Computed values

[optB88-vdW] 2H-NbSe2 (P63/mmc): density of states within about 0.4 eV of the Fermi level = 0.746 states/eV per atom
[r2SCAN+D3(BJ)] Cu3P2O8 (No. 146), As_P (site 1 of 2), site fraction 1/4 (remark: not the ground state): net spin moment of the cell = 6 μB, largest spin moment on one atom = 0.699 μB
[DFT-LDA] pyrite-type IrO2: density of states within about 0.4 eV of the Fermi level = 0.599 states/eV per atom
[GGA-PBEsol] KTl2TaSe4 (No. 121): formation energy = -0.70 eV per atom
[MACE-MPA-0 (machine-learned potential)] Pb3STe2 (No. 12): bulk modulus = 41 GPa
[DFT-LDA] Sc4As2SeS (P2/m), neutral Sc vacancy (next to 3 As, 2 S and 1 Se), 32-atom cell: density of states within about 0.4 eV of the Fermi level = 0.324 states/eV per atom
[HSE03] ordered ZrSe1.5Te0.5 (No. 8), free-standing 2D crystal, 1L: calculated band gap = 0.36 eV
[MEAM (force field)] PtCu(110) surface (No. 26), t_film = 7.9 Å: surface energy = 1.84 J/m²
[optB88-vdW] LiSr2RuO6 (No. 225), neutral V_Ru, pure-element reservoirs, 40-atom supercell (remark: doubtful: it includes the strain energy of another functional's geometry): formation energy = 12.09 eV
[r2SCAN+D3(BJ)] Cd2In2O5 (R3m), (11-20) surface, 7.1 Å film (remark: doubtful: it includes the strain energy of another functional's geometry): surface energy = 1.09 J/m²
[PET-OMat-S (machine-learned potential)] GaAl4AsSb4 (Imm2), (100) surface, 4.3 Å film: surface energy = 0.44 J/m²
[HISS+SOC] CsLi2Sb (Pmmn): calculated band gap = 1.54 eV
[HSE] CaLa2ZrO6 (R-3), (10-10) surface, 3.4 Å film: surface energy = 0.83 J/m²
[HSE] monoclinic InVO4 (C2/m), Ir substituting for V (site 1 of 2), 1 in 4 (remark: doubtful: the result may have an error that comes from the set-up or the analysis): largest spin moment on one atom = 0.828 μB
[r²SCAN] Ba2PtCu (R3m), (11-20) surface, 8.9 Å film: density of states within about 0.2 eV of the Fermi level = 0.790 states/eV per atom
[PET-MAD-S 1.6 (machine-learned potential)] Y3Cu4Zn2(110) surface (No. 12), t_film = 3.9 Å: surface energy = 1.43 J/m²